Crystal & Space group & Method & Formation energy [eV/atom] \\
\hline
Mg₃BN₃ & No. 123 & r2SCAN & -0.99 \\
La₂CuO₂ & No. 139 & PBEsol & -2.23 \\
ordered Ga₂SeTe₁.₅S₀.₅ & No. 1 & r2SCAN & -0.55 \\
Rb₃Cr₃Se₂S₄ & No. 1 & HSE06 & -1.12 \\